{"formula": "ordered ZrS₀.₅Se₁.₅", "case": "2D sheet", "xc": "PBEsol", "ionisation energy [eV]": 6.42}
{"formula": "InSbTe3", "case": "sheet", "xc": "PBE", "remark": "doubtful", "ionisation energy [eV]": 4.83}
{"formula": "O₂PbSn", "case": "2D sheet, in-plane ε_xx = ε_yy = +4%", "xc": "LAK", "remark": "doubtful: the cell isn't fully relaxed", "ionisation energy [eV]": 5.70}
{"formula": "As₂Se₃", "case": "2D sheet, uniaxial strain ε_xx = +0.8%, x ∥ shortest lattice vector", "xc": "PBEsol", "ionisation energy [eV]": 5.25}
{"formula": "ZrS2", "case": "sheet, +2% uniaxial strain along a shortest lattice vector", "xc": "PBE", "ionisation energy [eV]": 6.44}
{"formula": "BiSb₃Se₆", "case": "2D sheet", "xc": "PBE", "remark": "doubtful: the cells may differ in a second way, such as a distortion that only some of them made, so their differences needn't come from the stated change", "ionisation energy [eV]": 5.17}
{"formula": "Sb2S3", "case": "sheet, +2.25% biaxial strain in its plane", "xc": "PBE", "ionisation energy [eV]": 5.57}
{"formula": "GeS", "case": "2D sheet, uniaxial strain ε_xx = +0.75%, x ∥ shortest lattice vector", "xc": "PBE+D3", "ionisation energy [eV]": 5.11}